Simulation summary

- copper gallium oxide (CuGaO2) [R3m, #160]: rev-vdW-DF2 lattice parameter a 3.270 angstrom, lattice constant c 15.83 angstrom, theoretical density 5.616 g/cm3, average nearest-neighbor distance 1.914 angstrom [measured: CuGaO2 (R-3m): density 6.034 g/cm³ (X-ray)]
- Sc2InAlN4 [R3m], +0.5% biaxial strain in the (0001) plane: GGA-PBEsol lattice parameter a 3.148 angstrom, lattice constant c 30.51 angstrom, theoretical density 5.473 g/cm3, average nearest-neighbor distance 2.192 angstrom, shortest Sc–neighbor distance in the first coordination shell 2.212 angstrom, d_max from Sc to its first coordination shell 2.238 angstrom
- TiMoN2 [P-6m2, #187], at 9 GPa: GGA-PBE lattice parameter a 2.841 angstrom, lattice constant c 5.536 angstrom, theoretical density 7.376 g/cm3, average nearest-neighbor distance 2.138 angstrom, shortest Mo–neighbor distance in the first coordination shell 2.131 angstrom, d_max from Mo to its first coordination shell 2.131 angstrom
- CdMnSi2O6 [C2/c, #15]: PBE+U lattice parameter a 10.27 angstrom, lattice parameter b 9.750 angstrom, lattice constant c 5.513 angstrom, angle between the a and c axes of the conventional cell 110.2 °
- Ta3Si5 [P4/mmm, #123], at 15 GPa: r²SCAN lattice parameter a 3.901 angstrom, lattice constant c 7.269 angstrom, theoretical density 10.26 g/cm3, average nearest-neighbor distance 2.653 angstrom, shortest Ta–neighbor distance in the first coordination shell 2.640 angstrom, d_max from Ta to its first coordination shell 2.758 angstrom
- SrCaSTe [R3m, #160], -1% uniaxial strain along [0001]: GGA-PBE lattice parameter a 4.397 angstrom, lattice constant c 21.50 angstrom, theoretical density 3.977 g/cm3, average nearest-neighbor distance 3.035 angstrom, shortest S–neighbor distance in the first coordination shell 2.973 angstrom, d_max from S to its first coordination shell 3.049 angstrom
- ordered WGe0.25Si1.75 [Pm, #6]: GGA-PBE lattice parameter a 4.574 angstrom, lattice parameter b 4.590 angstrom, lattice constant c 7.942 angstrom, theoretical density 10.00 g/cm3, average nearest-neighbor distance 2.608 angstrom, angle between the a and c axes of the conventional cell 90.20 °
- GaAl2B2N5 [R3m, #160], -3.6% uniaxial strain along [0001]: GGA-PBE lattice parameter a 2.960 angstrom, lattice constant c 34.77 angstrom, theoretical density 4.066 g/cm3, average nearest-neighbor distance 1.693 angstrom, shortest B–neighbor distance in the first coordination shell 1.495 angstrom, d_max from B to its first coordination shell 1.499 angstrom
- CdHg5Te6 [C2]: GGA-PBE lattice parameter a 22.00 angstrom, lattice parameter b 4.791 angstrom, lattice constant c 7.959 angstrom, theoretical density 7.848 g/cm3, average nearest-neighbor distance 2.751 angstrom, angle between the a and c axes of the conventional cell 108.4 °
- LiLu4Co [F-43m, #216]: GGA-PBE lattice parameter a 13.18 angstrom
- ZrSi2N4 [R3m, #160], +3.6% biaxial strain in the (0001) plane: GGA-PBEsol lattice parameter a 5.931 angstrom, lattice constant c 14.40 angstrom, theoretical density 4.621 g/cm3, average nearest-neighbor distance 1.882 angstrom, shortest N–neighbor distance in the first coordination shell 1.785 angstrom, d_max from N to its first coordination shell 2.175 angstrom
- PZT 50/50 (Pb2ZrTiO6) [Pmm2, #25], +0.5% biaxial strain in the (001) plane: r²SCAN lattice parameter a 4.052 angstrom, lattice parameter b 8.019 angstrom, lattice constant c 4.262 angstrom, theoretical density 7.788 g/cm3, average nearest-neighbor distance 2.043 angstrom, shortest O–neighbor distance in the first coordination shell 1.764 angstrom